Computed values

an O vacancy near the interface of orthorhombic Hf0.5Zr0.5O2(100) on amorphous Al2O3, 2.1 Å into the orthorhombic Hf0.5Zr0.5O2 from interface 2, at a site bonded to 1 Hf + 2 Zr
functional: HSE06
remark: one site in one model; a metastable level; this method missed its lab check
vertical -1 → 0 transition level above the valence band maximum of orthorhombic Hf0.5Zr0.5O2: 4.22 eV
reorganisation energy released in charge state 0 after vertical charge transition from -1: 0.92 eV
mass-weighted displacement ΔQ between charge states 0 and -1: 2.6 amu^½ Å

Si on Hf's site near the interface of orthorhombic Hf0.5Zr0.5O2(100) on amorphous SiO2, 4.5 Å into the orthorhombic Hf0.5Zr0.5O2 from interface 1, at a site bonded to 7 O
functional: HSE06
remark: one site in one model; a metastable level; this method missed its lab check
vertical -2 → -1 transition level above the valence band maximum of orthorhombic Hf0.5Zr0.5O2: 3.25 eV
reorganisation energy released in charge state -1 after vertical charge transition from -2: 1.59 eV
mass-weighted displacement ΔQ between charge states -1 and -2: 3.7 amu^½ Å